Simulation summary

compound  space group  theory  theoretical band gap [eV]
monoclinic magnesium beryllium fluoride (MgBe2F6)  C2/c, #15  DFT (r2SCAN)  8.89
triclinic C14H12N2O3S  P-1, #2  hybrid DFT (HSE06)  3.28
orthorhombic zirconium tin silicide (Zr5Sn2Si2)  Cmce, #64  DFT (r2SCAN)  0.00
rhombohedral rubidium magnesium manganese bromide (Rb2MgMnBr6)  R-3m, #166  r²SCAN+U+rVV10  3.69
Tl6CdCl8  Fm-3m  hybrid DFT (HSE06)  3.25
rhombohedral Sr-Au compound SrAu5  R32, #155  DFT (r2SCAN)  0.00
rhombohedral thallium indium aluminum fluoride (Tl2InAlF6)  R-3, #148  DFT (r2SCAN)  3.09
orthorhombic SrPtGeSi  Cmcm, #63  DFT (r2SCAN)  0.00